amorphous InGaZnO<sub>4</sub> quenched at 3 K/ps, O atom (bonded to 1 In and 3 Zn; 2.98 Å from the defect) at an O vacancy (charge 0; the missing O was bonded to 1 In, 1 Ga and 1 Zn; nearest metals In at 1.7 Å, Zn at 2.0 Å, Ga at 2.1 Å, Zn at 2.8 Å and Ga at 3.1 Å) by r²SCAN (remark: such values missed their lab check; a learned potential made the glass; it may ionize in a larger cell) → ¹⁷O QCC (C_Q) -3.60 MHz, electric field gradient asymmetry parameter 0.54
hydroxylated α-cristobalite SiO<sub>2</sub>(101) (single silanols, 4.9 OH/nm²), band of the O-H stretch of hydrogen-bonded OH bonded to Hf and Si (one mode per cell) at the reacting site after the step O-H* + HfBr4 → O-HfBr3* + HBr, cell area 1.6 nm² by PBEsol (remark: not checked against measurements; the product may have lower forms; rough, from few k-points) → I<sub>IR</sub> per cell (in-plane, x + y) 880 km/mol
β-silicon nitride, Fe<sub>Si</sub> center, charge -1, spin 5/2, about Cs symmetry, nucleus: N with 2 Si at 1.69 Å and 1 Fe at 1.90 Å, 1.9 Å from the atom with the most spin by DD-PBE0 on HSE06 geometries → isotropic part of the nitrogen-14 hyperfine tensor 5.88 MHz, ¹⁴N anisotropic hyperfine constant b (A∥ = a + 2b) -0.85 MHz, C<sub>Q</sub>(¹⁴N) -1.42 MHz, spin density integrated over the atom's Voronoi cell 0.170 electrons
bare Mo(110), reaction Ta(NtBu)(NMe2)3 → Ta(NMe2)3* + NtBu* (Ta(NtBu)(NMe2)3 = (tert-butylimido)tris(dimethylamido)tantalum), 1.12 nm² cell, gas at 10 Pa by transition-state theory on optB88-vdW//r2SCAN+rVV10 (remark: r2SCAN+rVV10 missed its lab check on sticking probabilities; crowded by its periodic images; with estimated vibrations) → log10 of the first-order rate constant for reaction of the adsorbed species, in s⁻¹, at 250 °C 5.9
in-plane S divacancy in free-standing puckered monolayer SnS by rev-vdW-DF2 (remark: the same atoms are lower as another defect; an unsure charge correction; such values missed their lab check) → (2+/0) defect level above the top of the valence band 0.47 eV, (2+/0) defect level below the bottom of the conduction band 1.03 eV, defect level ε(+2/0) with respect to the vacuum level -4.32 eV
N on O's site in amorphous In-Zn oxide (In:Zn = 2:1), at an O site originally bonded to Zn at 1.98 Å, In at 2.12 Å, In at 2.12 Å, In at 2.59 Å by r²SCAN (remark: a learned potential made the glass; not checked against measurements, and a related check on crystals missed; a single hole may be bound too weakly; one site in one model; in a larger cell the conduction band may take its electrons) → (0/1-) defect level below the bottom of the conduction band 0.18 eV, (0/1-) defect level above the top of the valence band 0.71 eV
bare Si0.5Ge0.5(100), with buckled dimers (p(2×2)), etch step (*Ge)2(*SiBr)GeBr → (*Ge)2GeBr2 + *Si (Br moving from its neighbour; once the site has reacted with 1 Br2), 1.22 nm² cell by RPBE//r2SCAN+rVV10 (remark: not checked against measurements; one random arrangement of the alloy; other bonds change too) → reaction energy (to the product, at the best site found) 2.41 eV
conversion of H<sub>2</sub>O<sub>2</sub> and SiH(SiH<sub>3</sub>)(OSiH<sub>3</sub>)<sub>2</sub> to H<sub>2</sub>O and SiH(OSiH<sub>3</sub>)<sub>3</sub> in an aqueous medium, non-ionized species at 1 mol·L⁻¹ in pure water, solvent not modeled explicitly by r2SCAN-D4/SMD//B3LYP-D4 (remark: checked against only a few measurements) → free energy of reaction ΔG<sub>r</sub> (T = 25 °C) -540.8 kJ mol⁻¹
bare Co(0001), ordered monolayer of the phosphonic acid C4H11O3P (R-PO(OH)2 → RPO3* + H2, R = butyl) by r2SCAN+rVV10 on rev-vdW-DF2 geometries (remark: not checked against measurements; a small difference, which magnifies errors) → reaction energy ΔE<sub>r</sub> per molecule inserted into the monolayer (from 3.17 to 3.81 molecules/nm², negative if downhill) 1.7 eV, reaction energy ΔE<sub>r</sub> per molecule inserted into the monolayer (from 3.81 to 4.76 molecules/nm², negative if downhill) -5.9 eV
amorphous Al2O3 with 7.2 OH per nm², reaction Zr(NMe2)4 → Zr(NMe2)3* + NMe2* (Zr(NMe2)4 = tetrakis(dimethylamido)zirconium), 1.11 nm² cell by ωB97M-V//r2SCAN+rVV10 (remark: r2SCAN+rVV10 missed its lab check on barriers; crowded by its periodic images; includes a surface proton's move; one patch of a glass that a learned potential made; other bonds change too; the saddle may be that of another motion; the slab has a lower form) → energy barrier with respect to the adsorbed state 1.19 eV
FeSi-type AuBe, geometry optimized at the r²SCAN level by r2SCAN + Boltzmann transport with a constant relaxation time (remark: this method missed its lab check on Hall coefficients for a constant mean free path; the mean Hall coefficient's sign depends on the scattering that is assumed) → ordinary R<sub>H</sub> at 295 K (low-field limit, negative if electron-like) -0.071 ×10⁻¹⁰ m³/C
As-substituted 2H-MoS<sub>2</sub> (P63/mmc, 2.08% of S replaced, N_As = 7.7×10²⁰ cm⁻³), neutral impurities arranged periodically in the bulk layered host, at the pure host's r2SCAN+rVV10 lattice constants by r2SCAN on r2SCAN+rVV10 geometries (remark: not checked against measurements) → change in the hole Fermi energy due to spin-orbit coupling (measured down from the valence band edge, rigid-band undoped host, same hole count) 0.000 eV
reaction HMe-amd* → Me-amd* + H* on Ru/Si-terminated CsCl-type RuSi(110), HMe-amd: N,N'-dimethylacetamidine, Me-amd: N,N'-dimethylacetamidinate by rev-vdW-DF2 (remark: not checked against measurements) → reaction energy relative to isolated adsorbed species, without coadsorbate interactions -0.32 eV
amorphous oxide with a metal composition of In:Ga:Zn = 2:3:1, In atom (neighbours O at 2.03, 2.09, 2.11, 2.13 and 2.43 Å; nearest metal Ga at 3.14 Å; 2.42 Å from the defect) at an O vacancy (charge +1; the missing O was bonded to 2 In, 1 Ga and 1 Zn; nearest metals Zn at 1.6 Å, In at 1.9 Å, In at 2.4 Å, Ga at 2.6 Å and Ga at 3.7 Å) by HSE06 on r2SCAN geometries (remark: not checked against measurements; a learned potential made the glass; it may ionize in a larger cell; this method's Ga and In couplings were 30 to 70% too small in two measured radicals; the isotropic part lacks core polarization; this form is never the stable one in HSE06) → ¹¹⁵In isotropic hyperfine coupling constant 70.2 MHz, ¹¹⁵In A-tensor principal value (smallest by absolute value) 69.2 MHz, intermediate-magnitude principal value of the ¹¹⁵In hyperfine tensor 70.1 MHz, ¹¹⁵In hyperfine interaction along the principal axis of strongest coupling 71.5 MHz
a Ga dangling bond (backed by three N) near the interface of SiO2 on the polar faces of Al0.25Ga0.75N, 0.6 Å into the Al0.25Ga0.75N from interface 1, the metal face, (0001), of Al0.25Ga0.75N against SiO2, total charge 0, reaction: Ga• + HF → Ga-F + H by HISS (remark: one path at one site in one model; the released atom ends up bonded, not free; an end point may not be fully relaxed; the start is hardly a minimum; the path dips below its end; not checked against measurements) → reaction energy, ΔE -1.17 eV
a 5-atom Rh cluster on Pt(111), lowest heaped or upright form by r2SCAN+rVV10 → minimum Rh–Rh distance within the cluster 2.54 angstrom, d<sub>min</sub>(Pt_surf) 2.55 angstrom, total Bader charge of the cluster 0.77 e, cluster-projected net spin moment, Hirshfeld scheme 7.2 μB, cluster–support adhesion energy, E<sub>adh</sub> (gas-phase cluster fixed in the adsorbed geometry as reference, positive for binding) 10.97 eV
adsorbed BH<sub>2</sub>OC(CH<sub>3</sub>)(CHC(CH<sub>3</sub>)(O)) on Cu(111) by RPBE//rev-vdW-DF2 (remark: the same calculation in rev-vdW-DF2 missed its lab check) → adsorbate binding energy (negative = attractive) 1.24 eV, formation energy ΔE<sub>f</sub> with respect to gaseous BH<sub>3</sub>, H<sub>2</sub>O, CH<sub>4</sub> and H<sub>2</sub> 5.88 eV
MgZn2-type CsNa<sub>2</sub>, geometry optimized at the r²SCAN level by r2SCAN with spin–orbit coupling + Boltzmann transport with a constant mean free path (remark: not checked against measurements) → orbital contribution to the transverse MR ratio (3-axis avg., B·λ = 100 T·nm) 4.9 %, orbital contribution to the transverse MR ratio (3-axis avg., B·λ = 1000 T·nm) 96 %, orbital Δρ<sub>∥</sub>/ρ<sub>0</sub> averaged over three axes at Bℓ = 100 T·nm 0.74 %, orbital Δρ<sub>∥</sub>/ρ<sub>0</sub> averaged over three axes at Bℓ = 1000 T·nm 8.3 %
Lu-doped wurtzite AlN with Lu on 16.7% of cation sites, film orientation (0001), +2% biaxial strain, Al<sub>40</sub>Lu<sub>8</sub>N<sub>48</sub> simulation cell, one quasi-random structure by r2SCAN+rVV10 (remark: this method missed its lab check) → kt² 17.6 %
dissociation of adsorbed CO<sub>2</sub> into adsorbed CO and an adsorbed O atom on Ni-terminated δ-Ni<sub>2</sub>Si(100) (axes b < a < c) by optB88-vdW//rev-vdW-DF2 (remark: not checked against measurements) → reaction energy relative to isolated adsorbed species, without coadsorbate interactions -1.00 eV
O vacancy decorated with 2 H atoms near the amorphous HfO<sub>2</sub>/amorphous InGaZnO<sub>4</sub> interface, 6.3 Å deep in a-InGaZnO<sub>4</sub>, measured from interface 1 by TASK (remark: one site in one model; the glass itself may hold the carrier; the passivant doesn't stay bonded at the defect; a nearby site is lower; a lower state of another sort isn't counted; includes a wider rearrangement of the stack; the same calculation in HSE06 missed its lab check) → (+4/+2) charge transition level above the VBM of amorphous InGaZnO<sub>4</sub> 1.83 eV
zinc blende indium phosphide, Sb<sub>In</sub> center, 1 × 10²⁰ neutral defects per cubic centimeter by HSE06 (partly with r2SCAN force constants) + T-matrix and Boltzmann transport (remark: the same calculation in r2SCAN missed its lab check; from a small supercell, whose images affect the defect strongly; the force constants are rough) → 300 K lattice thermal conductivity with phonon MFPs boundary-limited to 20 nm 3.63 W/(m·K), 300 K lattice thermal conductivity with phonon MFPs boundary-limited to 100 nm 7.30 W/(m·K), 300 K lattice thermal conductivity with phonon MFPs boundary-limited to 1000 nm 12.0 W/(m·K)
MoHCp2 adsorbed on Si-terminated tetragonal MoSi2(112) by rev-vdW-DF2 (remark: this method missed its lab check) → formation energy relative to Mo(s), CH<sub>4</sub>(g) and H<sub>2</sub>(g) 10.06 eV
bare TiN(100) slab, reaction [C5H7O2]* + MoOF4 → F* + [C5H7O2]MoOF3* at a full inhibitor layer of acetylacetone (enol) (bound by Hacac → C5H7O2* + ½ H2; 3.4 per nm²), 1.78 nm² slab cell, gas phase at 10 Pa by transition-state theory on r2SCAN+rVV10 (remark: not checked against measurements; each molecule is taken to wait as the bound ion; its electronic state is in doubt; the adsorbed precursor is ionized, so this holds only at about one per cell; with estimated vibrations) → log10 A (s⁻¹), reaction from the adsorbed state, 400 °C 10.8, log10 of the first-order rate constant for reaction of the adsorbed species, in s⁻¹, at 400 °C 0.0
Si vacancy near the interface of coherently strained Si<sub>0.5</sub>Ge<sub>0.5</sub> on a Si(001) substrate, 7.7 Å into Si<sub>0.5</sub>Ge<sub>0.5</sub> from interface 1, local environment 2 Ge + 2 Si by HSE06 (remark: one site in one model; shallow levels aren't counted) → equilibrium charge state with E<sub>F</sub> = E<sub>VBM</sub> of Si<sub>0.5</sub>Ge<sub>0.5</sub> 0.00 e, favored charge state under n-type-limit conditions, E<sub>F</sub> = E<sub>C</sub> of Si<sub>0.5</sub>Ge<sub>0.5</sub> -2 e
H diffusion along the coincidence interface of Ru(0001) with Ti-terminated TiN(111), domain-matched at 16:13 surface unit cells, 13.9° twist, TiN carrying strains of 0.3% and 0.3% by PBEsol (remark: the same calculation in r2SCAN missed its lab check; an idealized interface) → energy difference between substitutional H and the most stable state of H there 1.73 eV, interstitial H energy relative to the most stable H site there 0.00 eV
lone Cu adatom on 3% biaxially compressed Rh(111) by transition-state theory on r2SCAN+rVV10 with PBEsol's prefactor (remark: not checked against measurements; the slab's magnetism may be an artefact) → rate constant k<sub>hop</sub>(25 °C) per path, easiest direction 2.7e+10 s⁻¹, rate constant k<sub>hop</sub>(100 °C) per path, easiest direction 6.4e+10 s⁻¹
amorphous oxide with a metal composition of In:Ga:Zn = 1:3:2, O atom (bonded to 1 In, 1 Ga and 1 Zn; 3.51 Å from the defect) at interstitial H (charge -1; as H on metal; nearest metals Zn at 1.6 Å, Ga at 1.8 Å, Zn at 2.8 Å, Zn at 2.9 Å and Ga at 2.9 Å) by r²SCAN (remark: not checked against measurements; a learned potential made the glass; usually not the lowest form at this charge; without the cell's charged background, about 0.2 eV higher per unit of positive charge; with the core hole its sign may differ) → ΔE<sub>B</sub>(O 1s, initial state) with respect to the pristine-film O average -0.28 eV, change in the atom's initial-state O 1s binding energy on introducing the defect 0.00 eV
homogeneous gas-phase reaction in which Si(CH<sub>3</sub>)<sub>3</sub>(N(CH<sub>3</sub>)<sub>2</sub>) exchanges a ligand with Si<sub>2</sub>H<sub>6</sub> to yield SiH(CH<sub>3</sub>)<sub>2</sub>(N(CH<sub>3</sub>)<sub>2</sub>) and CH<sub>3</sub>SiH<sub>2</sub>SiH<sub>3</sub> by ωB97X-D3(BJ) → distance between the newly bonded Si and H atoms in the first product 1.49 angstrom, Mayer bond order of the new Si-H bond in the first product 0.94, Hirshfeld charge of Si in the first product 0.39 e, r_Si–C (new bond in product 2) 1.88 angstrom, MBO(Si–C) for the new bond in the second product 1.11, Hirshfeld charge q(Si) at the reaction site of product 2 0.23 e
amorphous SiO<sub>2</sub>/amorphous InGaZnO<sub>4</sub> heterostructure, O atom (bonded to 2 Si at 1.67 to 1.68 Å and 1 In at 2.34 Å; 5.4 Å from the defect's centre; 2.9 Å into the amorphous SiO2 from the interface) at an O vacancy (charge +2; 1.3 Å into the amorphous InGaZnO4 from the interface) in a stack by HSE06 ΔSCF (remark: atoms' shifts narrowly missed their lab check; one small model of the interface; includes a wider rearrangement of the stack; atoms move off their sites; includes this model's interface dipole; not converged with the cell's size) → O 1s binding energy shift relative to the average inside the defect-free amorphous InGaZnO<sub>4</sub> 2.74 eV
(0001) face of ruthenium with 25% of its hcp hollows filled by oxygen in a 2×2 superstructure, surface Ru atom (bonded to 9 Ru, and to N of the adsorbate; 1.1 Å below the adsorbate-free surface's top heavy atom; one of 2 alike) beside intact adsorbed Sn(NMe2)4, surface concentration Γ = 0.99 nm⁻² by r2SCAN on r2SCAN+rVV10 geometries (remark: at best metastable, as a reacted form is lower; a bond of the surface opens) → ground-state q<sub>Bader</sub>(Ru) 0.17 e, atoms-in-molecules (AIM) charge on Ru with the core vacancy present and its charge counted -0.13 e, full span of initial-state Ru 3d5/2 XPS shifts within the set of like atoms (highest − lowest) 0.11 eV
amorphous In-Ga-Zn oxide (In:Ga:Zn = 3:1:1), O atom (bonded to 3 In; to 4 In without the defect; 1.74 Å from the defect) at an O vacancy (charge +2; the missing O was bonded to 3 In; nearest metals In at 2.2 Å, In at 2.2 Å, In at 2.7 Å, In at 3.4 Å and In at 3.6 Å) by LAK on r2SCAN geometries (remark: such values missed their lab check; a learned potential made the glass; includes a lasting rearrangement of the glass) → ¹⁷O QCC (C_Q) 5.74 MHz